{"formula": "clean NiAl(110) surface", "case": "ordered monolayer of the amine C12H27N (R-NH2 → RNH2*, R = dodecyl), 3.46 molecules per nm², 2 per cell", "xc": "rev-vdW-DF2", "remark": "not checked against measurements", "grafting energy per molecule from the vapour onto the ungrafted surface (favourable when negative) [eV]": -1.75, "energy change per unit area on reaction of the gas with the uncoated surface (negative if energy is released) [eV/nm²]": -6.0, "bare-substrate work function [eV]": 4.92}
{"formula": "Si2N2O", "sg": "Cmc2_1", "case": "N_O–F_O, charge +1, spin 1/2, about Cs symmetry, nucleus: Si with 3 N at 1.68 Å and 1 F at 1.78 Å, 3.17 Å from the atom with the most spin, mean of 2 alike", "xc": "PBEsol on HSE06 geometries", "remark": "the isotropic part lacks core polarization", "²⁹Si Fermi contact term [MHz]": 2.02, "²⁹Si anisotropic hyperfine parameter b (with A∥ = a + 2b) [MHz]": -0.34}
{"formula": "YCoSi2", "sg": "Cmcm", "case": "averaged over orientations, single crystal with fully diffuse surfaces", "xc": "PBEsol + a Boltzmann size-effect model", "remark": "not checked against measurements; its bulk resistivity comes from a calculation that missed its lab check", "295 K resistivity of a square nanowire, 5 nm × 5 nm cross-section [μΩ-cm]": 72.2, "295 K resistivity of a square nanowire, 10 nm × 10 nm cross-section [μΩ-cm]": 53.2, "295 K resistivity of a square nanowire, 20 nm × 20 nm cross-section [μΩ-cm]": 43.9, "295 K resistivity of a square nanowire, 50 nm × 50 nm cross-section [μΩ-cm]": 38.7}
{"formula": "hafnium at the coincidence-lattice interface of copper (111) with the aluminum-terminated (0001) face of α-phase Al2O3", "case": "substituting on the most open Cu site, one solute atom per 0.72 nm², matched at 13:4 surface cells, rotated by 13.9°, Al2O3 strained by -4.2% and -4.2%", "xc": "r2SCAN", "remark": "not checked against measurements; an idealized interface, with no sites tried inside the Al2O3; the cell's two interfaces act on each other across the thin layer; the solute relaxes over 1 Å off that site", "solute binding energy relative to a substitutional site in bulk Cu, negative if bound [eV]": -2.18}
{"formula": "aqueous cleavage of the Si-O bond of Si(OH)3-OB(OH)3⁻ (a cluster model of borosilicate glass) by HF2⁻ with NH4⁺", "case": "3 further explicit waters, etchant at 1 mol/L, its parts already together, associative path", "xc": "ωB97M-V/SMD//B3LYP-D4", "remark": "this method missed its lab check; in ωB97M-V/SMD it lies below a neighboring minimum, so is no barrier from that side", "ΔG(TS3, Si–O cleavage) vs. separated reactants at 25 °C [kJ/mol]": 14.3}
{"formula": "amorphous In-Ga-Zn-O (In:Ga:Zn = 3:2:1)", "case": "O atom (bonded to 1 In, 1 Ga and 2 Zn; 3.30 Å from the defect) at an O vacancy holding one H (charge -1; as H on metal; the missing O was bonded to 2 In, 1 Ga and 1 Zn; nearest metals Zn at 1.8 Å, Ga at 2.0 Å, In at 2.2 Å, In at 2.6 Å and In at 3.3 Å)", "xc": "HSE06 on r2SCAN geometries", "remark": "such values missed their lab check; a learned potential made the glass; it may ionize in a larger cell; metals trap two of the electrons, and in HSE06 such forms are almost never as stable as charge +1; includes a lasting rearrangement of the glass", "¹⁷O quadrupole coupling C_Q (eQV_zz/h) [MHz]": 2.27}
{"formula": "bilayer In2Te3 in the α-In2Se3 structure, fourfold sides facing inward, on the sliding path from AcBbA BcCaB to AcBbA CaAbC stacking", "case": "sites lettered from the bottom, anions in capitals", "xc": "rev-vdW-DF2", "remark": "not checked against measurements", "2D stiffness coefficient C11 of a single layer [N/m]": 52.7, "2D stiffness coefficient C12 of a single layer [N/m]": 21.8}
{"formula": "single W adatom at a square-microfacet (A-type) step on the Ag(111) surface", "xc": "RPBE", "remark": "the adatom is metastable, as it's lower once it enters or rearranges the surface", "energy at the lower step edge relative to the terrace [eV]": -0.746}
{"formula": "O vacancy plus 2 H near the a-HfO2/a-SiO2 heterointerface, model 2", "case": "1.0 Å into the amorphous HfO2 from interface 1", "xc": "HSE06", "remark": "one site in one model; the passivant doesn't stay bonded at the defect", "net magnetic moment (spin only) in charge state +3 [μ_B]": 1, "largest atomic Hirshfeld spin population, on Hf, charge state +3 [μ_B]": 0.65}
{"formula": "α-cristobalite SiO2(101) slab bearing 4.9 single silanols (≡Si-OH) per square nanometer of surface", "case": "band of the wag of CH2 bonded to two C (mixed with the bend of CH bonded to two C and Ru; the higher in wavenumber of 2 such; one mode per cell) at the reacting site after the step Ru(chd)(CO)3 → Ru(chd)(CO)2* + CO (chd = 1,3-cyclohexadiene), 1.6 nm² cell", "xc": "PBEsol", "remark": "such values missed their lab check in r2SCAN+rVV10; the product may have lower forms", "ω_harm [cm⁻¹]": 1278}
{"formula": "reaction in which H3PO4 cleaves the Ti–N bond of TiF3-NH2, a model fragment of an oxidised titanium nitride surface, in an aqueous medium", "case": "3 further explicit waters, etchant at 1 mol/L, a path on which the metal first binds the new group", "xc": "B3LYP-D4/C-PCM", "remark": "this method missed its lab check; the metal has fewer neighbors than in many solids, so may react far more easily than its film; the metal may hold too few waters; ωB97M-V's barriers on metals are below measured ones", "increase in Gibbs energy at 25 °C across the pair of points setting the barrier in ωB97M-V [kJ/mol]": 47.1}
{"formula": "Dy2O3", "sg": "Ia-3", "case": "Ag_i", "xc": "r2SCAN", "distance between Ag and its nearest neighbor O in the +3 charge state [Å]": 2.23, "distance between Ag and its nearest neighbor O in the +2 charge state [Å]": 2.23}
{"formula": "amorphous In-Ga-Zn-O (In:Ga:Zn = 3:1:2)", "case": "In atom (bonded to 6 O; 3.84 Å from the defect) at an O vacancy with one H 4.0 Å away (charge -1; as H on metal; the missing O was bonded to 2 In and 2 Zn; the metals nearest to the vacant site are In at 1.3 Å, In at 1.7 Å, In at 2.8 Å, Zn at 3.8 Å and Ga at 3.8 Å)", "xc": "r2SCAN", "remark": "not checked against measurements; a learned potential made the glass; metals trap two of the electrons, and in HSE06 such forms are almost never as stable as charge +1; without the cell's charged background, about 0.2 eV higher per unit of positive charge; with the core hole its sign may differ", "initial-state contribution to the In 1s binding energy shift from the average over In atoms in the defect-free film [eV]": -0.03, "ΔEB(In 1s, initial state) with respect to the same site in the defect-free cell [eV]": 0.09}
{"formula": "β-Ga2O3:Bi (C2/m, [Bi] = 6.3×10²⁰ cm⁻³, on 1.67% of Ga sites)", "case": "periodic array of neutral dopants, site beside 6 O, at the undoped r2SCAN lattice, no spin-orbit coupling", "xc": "r2SCAN", "remark": "not checked against measurements", "computed centre of gravity of the impurity band in the band gap above the top of the valence band [eV]": 1.24, "computed in-gap impurity band minimum (energy above the VBM) [eV]": 1.18, "computed in-gap impurity band top (VBM = 0) [eV]": 1.26, "in-gap impurity band filling [%]": 100, "proportion of the impurity-induced gap states residing on bismuth [%]": 27, "contribution of the atoms neighboring Bi to the in-gap impurity band [%]": 59}
{"formula": "VN", "sg": "Fm-3m", "case": "in shear on (111) along [11-2], other stresses relaxed", "xc": "RPBE", "remark": "not checked against measurements; in r2SCAN the structure is unstable, or nearly so, even before it's strained; another distortion may set in much earlier; earlier instabilities weren't tested", "engineering shear strain γm corresponding to the stress maximum [%]": 49}
{"formula": "1T-HfS2", "sg": "P-3m1", "case": "B_S", "xc": "DD-RSH-CAM", "ε(1+/3+) − Ev [eV]": 1.26, "Ec − ε(1+/3+) [eV]": 0.80}